{"compound": "amorphous In-Ga oxide (In:Ga = 1:2)", "system": "O atom (bonded to 3 Ga at 1.87 to 2.07 Å), defect-free, quenched sample 4", "method": "LAK on r2SCAN geometries", "remark": "such values missed their lab check; a learned potential made the glass", "NQCC C_Q for ¹⁷O [MHz]": 3.34}
{"compound": "amorphous In-Ga-Zn oxide (In:Ga:Zn = 1:4:1)", "system": "O atom (bonded to 1 In and 2 Ga; 3.79 Å from the defect) at an O vacancy holding one H (charge -1; as H on metal; the missing O was bonded to 1 In and 3 Ga; nearest metals Ga at 1.8 Å, Ga at 2.0 Å, In at 2.5 Å, Ga at 2.5 Å and Ga at 3.1 Å)", "method": "HSE06 on r2SCAN geometries", "remark": "such values missed their lab check; a learned potential made the glass; metals trap two of the electrons, and in HSE06 such forms are almost never as stable as charge +1", "NQCC C_Q for ¹⁷O [MHz]": 4.12}
{"compound": "a-In-Ga-O (cation ratio In:Ga = 2:1)", "system": "O atom (bonded to 2 In and 2 Ga at 1.94 to 2.23 Å), defect-free, quenched sample 5", "method": "r2SCAN with semicore states", "remark": "such values missed their lab check; a learned potential made the glass", "NQCC C_Q for ¹⁷O [MHz]": -2.62}
{"compound": "a-Ga-Zn-O (cation ratio Ga:Zn = 5:1)", "system": "O atom (bonded to 3 Ga at 1.87 to 1.93 Å), defect-free, quenched sample 3", "method": "LAK on r2SCAN geometries", "remark": "such values missed their lab check; a learned potential made the glass", "NQCC C_Q for ¹⁷O [MHz]": 5.24}
{"compound": "a-Ga-Zn-O (cation ratio Ga:Zn = 2:1)", "system": "O atom (of a hydroxyl; neighbours Ga at 1.88 Å (which has 5 O), Zn at 1.90 Å (4 O); H at 0.989 Å; 0.99 Å from the defect) at interstitial H (charge +1; as a hydroxyl; nearest metals Ga at 2.4 Å, Zn at 2.5 Å, Zn at 2.6 Å, Ga at 2.7 Å and Ga at 3.0 Å)", "method": "r2SCAN meta-GGA", "remark": "such values missed their lab check; a learned potential made the glass; includes a lasting rearrangement of the glass", "NQCC C_Q for ¹⁷O [MHz]": 6.31, "η_Q": 0.41}
{"compound": "a-InGaZnO (In:Ga:Zn = 3:1:1)", "system": "O atom (bonded to 4 In; 2.36 Å from the defect) at an O vacancy with one H 2.9 Å away (charge -1; as H on metal; the missing O was bonded to 2 In, 1 Ga and 1 Zn; the metals nearest to the vacant site are In at 1.4 Å, Ga at 1.7 Å, In at 2.5 Å, Zn at 2.5 Å and In at 3.6 Å)", "method": "r2SCAN meta-GGA", "remark": "such values missed their lab check; a learned potential made the glass; metals trap two of the electrons, and in HSE06 such forms are almost never as stable as charge +1", "NQCC C_Q for ¹⁷O [MHz]": 2.21, "η_Q": 0.80}
{"compound": "a-InGaZnO (In:Ga:Zn = 2:1:3)", "system": "O atom (bonded to 2 In and 1 Ga at 1.87 to 2.12 Å), defect-free, quenched sample 4", "method": "r2SCAN with semicore states", "remark": "such values missed their lab check; a learned potential made the glass; the sign means little, as η is near 1", "NQCC C_Q for ¹⁷O [MHz]": 5.20}
{"compound": "a-InGaZnO (In:Ga:Zn = 2:1:2)", "system": "O atom (bonded to 1 In, 1 Ga and 2 Zn; 2.99 Å from the defect) at an O vacancy holding two H (charge 0; as two H on metals; the missing O was bonded to 2 In and 1 Zn; nearest metals Zn at 2.0 Å, In at 2.1 Å, Zn at 2.9 Å, In at 3.1 Å and Zn at 3.4 Å)", "method": "r2SCAN meta-GGA", "remark": "such values missed their lab check; a learned potential made the glass; includes a lasting rearrangement of the glass", "NQCC C_Q for ¹⁷O [MHz]": -1.22, "η_Q": 0.65}
{"compound": "a-In-Ga-O (cation ratio In:Ga = 3:1)", "system": "O atom (bonded to 3 In and 1 Ga at 1.98 to 2.48 Å), defect-free, quenched sample 7", "method": "LAK on r2SCAN geometries", "remark": "such values missed their lab check; a learned potential made the glass", "NQCC C_Q for ¹⁷O [MHz]": -3.94}
{"compound": "a-InGaZnO (In:Ga:Zn = 1:1:2)", "system": "O atom (bonded to 2 In, 1 Ga and 1 Zn; 3.57 Å from the defect) at interstitial H (charge -1; as H on metal; nearest metals Ga at 1.7 Å, Zn at 2.2 Å, In at 2.2 Å, Zn at 2.8 Å and In at 3.1 Å)", "method": "HSE06 on r2SCAN geometries", "remark": "such values missed their lab check; a learned potential made the glass; usually not the lowest form at this charge", "NQCC C_Q for ¹⁷O [MHz]": 3.60}
{"compound": "amorphous In-Zn oxide (In:Zn = 1:5)", "system": "O atom (bonded to 4 Zn; 2.50 Å from the defect) at interstitial H (charge +1; as a hydroxyl; nearest metals Zn at 2.2 Å, Zn at 2.4 Å, Zn at 2.4 Å, Zn at 2.7 Å and In at 2.7 Å)", "method": "LAK on r2SCAN geometries", "remark": "such values missed their lab check; a learned potential made the glass; includes a lasting rearrangement of the glass", "NQCC C_Q for ¹⁷O [MHz]": 2.53}
{"compound": "a-InGaZnO (In:Ga:Zn = 4:2:3)", "system": "O atom (bonded to 3 In; 2.53 Å from the defect) at an O vacancy holding two H (charge 0; as two H on metals; the missing O was bonded to 1 In, 1 Ga and 2 Zn; nearest metals Ga at 1.6 Å, Zn at 1.9 Å, In at 2.5 Å, Zn at 2.7 Å and Zn at 3.4 Å)", "method": "HSE06 on r2SCAN geometries", "remark": "such values missed their lab check; a learned potential made the glass; the sign means little, as η is near 1", "NQCC C_Q for ¹⁷O [MHz]": -4.39}
{"compound": "a-Ga-Zn-O (cation ratio Ga:Zn = 1:1)", "system": "O atom (neighbours Ga at 1.82 Å (which has 4 O), Ga at 1.84 Å (4 O), Zn at 2.08 Å (4 O); 2.6 Å from the defect) at an O vacancy with one H 2.5 Å away (charge -1; as H on metal; the missing O was bonded to 1 Ga and 2 Zn; the metals nearest to the vacant site are Ga at 1.6 Å, Zn at 1.7 Å, Zn at 2.2 Å, Ga at 2.9 Å and Ga at 3.3 Å)", "method": "r2SCAN meta-GGA", "remark": "such values missed their lab check; a learned potential made the glass; metals trap two of the electrons", "NQCC C_Q for ¹⁷O [MHz]": 5.68, "η_Q": 0.14}
{"compound": "non-crystalline Ga2O3", "system": "O atom (bonded to 3 Ga; 3.90 Å from the defect) at interstitial H (charge -1; as H on metal; nearest metals Ga at 1.6 Å, Ga at 2.5 Å, Ga at 3.0 Å, Ga at 3.2 Å and Ga at 3.3 Å)", "method": "HSE06 on r2SCAN geometries", "remark": "such values missed their lab check; a learned potential made the glass; usually not the lowest form at this charge; includes a lasting rearrangement of the glass", "NQCC C_Q for ¹⁷O [MHz]": 6.52}
{"compound": "a-In-Zn-O (cation ratio In:Zn = 1:2)", "system": "O atom (bonded to 2 In and 2 Zn; 2.98 Å from the defect) at an O vacancy (charge 0; the missing O was bonded to 2 In and 2 Zn; nearest metals In at 1.5 Å, Zn at 1.9 Å, Zn at 2.4 Å, In at 2.5 Å and Zn at 2.9 Å)", "method": "r2SCAN meta-GGA", "remark": "such values missed their lab check; a learned potential made the glass; includes a lasting rearrangement of the glass", "NQCC C_Q for ¹⁷O [MHz]": 3.28, "η_Q": 0.62}
{"compound": "a-InGaZnO (In:Ga:Zn = 1:2:1)", "system": "O atom (bonded to 2 In and 2 Ga; 2.37 Å from the defect) at an O vacancy with two H 2.2 and 4.7 Å away (charge +2; as one H on metal and a hydroxyl; the missing O was bonded to 2 In, 1 Ga and 1 Zn; the metals nearest to the vacant site are Zn at 2.0 Å, Ga at 2.1 Å, In at 2.5 Å, In at 2.9 Å and Ga at 3.2 Å)", "method": "HSE06 on r2SCAN geometries", "remark": "such values missed their lab check; a learned potential made the glass", "NQCC C_Q for ¹⁷O [MHz]": -3.60}
{"compound": "a-InGaZnO (In:Ga:Zn = 3:2:1)", "system": "O atom (bonded to 2 In and 1 Ga at 1.83 to 2.14 Å), defect-free, quenched sample 6", "method": "LAK on r2SCAN geometries", "remark": "such values missed their lab check; a learned potential made the glass", "NQCC C_Q for ¹⁷O [MHz]": 4.47}
{"compound": "a-In-Ga-O (cation ratio In:Ga = 1:5)", "system": "O atom (bonded to 3 Ga; 2.90 Å from the defect) at an O vacancy holding one H (charge +1; as H on metal; the missing O was bonded to 4 Ga; nearest metals Ga at 1.9 Å, Ga at 2.2 Å, Ga at 2.3 Å, Ga at 2.5 Å and Ga at 3.3 Å)", "method": "HSE06 on r2SCAN geometries", "remark": "such values missed their lab check; a learned potential made the glass", "NQCC C_Q for ¹⁷O [MHz]": 5.78}
{"compound": "a-Ga-Zn-O (cation ratio Ga:Zn = 1:5)", "system": "O atom (bonded to 4 Zn; 3.57 Å from the defect) at interstitial H (charge +1; as a hydroxyl; nearest metals Zn at 2.4 Å, Zn at 2.5 Å, Zn at 2.6 Å, Zn at 2.8 Å and Zn at 2.8 Å)", "method": "LAK on r2SCAN geometries", "remark": "such values missed their lab check; a learned potential made the glass", "NQCC C_Q for ¹⁷O [MHz]": -2.30}
{"compound": "non-crystalline InGaZnO4", "system": "O atom (bonded to 1 In, 1 Ga and 2 Zn; 3.12 Å from the defect) at an O vacancy (charge +2; the missing O was bonded to 1 In and 2 Zn; nearest metals Zn at 2.0 Å, In at 2.2 Å, Zn at 2.4 Å, Ga at 2.7 Å and Ga at 2.7 Å)", "method": "HSE06 on r2SCAN geometries", "remark": "such values missed their lab check; a learned potential made the glass", "NQCC C_Q for ¹⁷O [MHz]": -2.49}
{"compound": "a-In-Ga-O (cation ratio In:Ga = 1:1)", "system": "O atom (bonded to 2 In and 1 Ga; 3.19 Å from the defect) at interstitial H (charge -1; as H on metal; nearest metals Ga at 1.6 Å, In at 2.0 Å, Ga at 2.7 Å, In at 2.7 Å and Ga at 3.3 Å)", "method": "HSE06 on r2SCAN geometries", "remark": "such values missed their lab check; a learned potential made the glass; usually not the lowest form at this charge", "NQCC C_Q for ¹⁷O [MHz]": 5.43}
{"compound": "a-In-Zn-O (cation ratio In:Zn = 2:1)", "system": "O atom (bonded to 4 In at 2.14 to 2.17 Å), defect-free, quenched sample 5", "method": "LAK on r2SCAN geometries", "remark": "such values missed their lab check; a learned potential made the glass; the sign means little, as η is near 1", "NQCC C_Q for ¹⁷O [MHz]": -1.73}
{"compound": "a-In-Zn-O (cation ratio In:Zn = 1:3)", "system": "O atom (bonded to 3 Zn; to 4 Zn without the defect; 2.07 Å from the defect) at an O vacancy (charge +2; the missing O was bonded to 4 Zn; nearest metals Zn at 1.8 Å, Zn at 1.9 Å, Zn at 2.0 Å, Zn at 2.1 Å and Zn at 3.0 Å)", "method": "LAK on r2SCAN geometries", "remark": "such values missed their lab check; a learned potential made the glass", "NQCC C_Q for ¹⁷O [MHz]": 3.50}
{"compound": "a-InGaZnO (In:Ga:Zn = 10:1:1)", "system": "O atom (neighbours Zn at 1.93 Å (which has 3 O), In at 2.03 Å (5 O), In at 2.11 Å (5 O); 3.52 Å from the defect) at an O vacancy holding one H (charge +1; as H on metal; the missing O was bonded to 3 In and 1 Zn; nearest metals In at 2.2 Å, In at 2.3 Å, Zn at 2.7 Å, In at 2.7 Å and Zn at 3.6 Å)", "method": "r2SCAN meta-GGA", "remark": "such values missed their lab check; a learned potential made the glass", "NQCC C_Q for ¹⁷O [MHz]": 4.36, "η_Q": 0.48}